Calculated properties

Task: estimate the HISS result for rhombohedral La₂PtSe in R3̄m.
Answer: bulk modulus 69 GPa

Q: What does PET-OMat-S (machine-learned potential) give for hexagonal Ti₆NiAs₂ in P6̄2m?
A: The bulk modulus is 134 GPa.